At the PBEsol+D3(BJ) level, monoclinic InAuI2 (space group C2/m) shows a wavenumber of the lowest-lying optical phonon at the Brillouin zone centre (negative if imaginary) of 28.21 cm⁻¹.